Simulation summary

1. rhombohedral Au2Mg4Pd (R-3m, no. 166), (0001) surface, 21.9 Å film: LDA work function 3.63 eV
2. trigonal F6NiSr2 (P-3m1, no. 164): r2SCAN shear modulus (Hill average) 41.81 GPa, Young's modulus (Hill average) 108.9 GPa, elastic constant C11 142.8 GPa, elastic constant C12 55.49 GPa, elastic constant C13 71.38 GPa, elastic constant C33 148.0 GPa